First-principles data

compound, space group, method, bulk modulus B [GPa]
Sr-Zn-Al compound Sr5Zn2Al, I4/mcm, r²SCAN, 24
La-Ir-Au compound La2IrAu, P21/m, r²SCAN, 74
EuSbO4, P21/c, r²SCAN, 153
Sr-Ga-Bi compound SrGa2Bi, P21/m, r²SCAN+rVV10, 40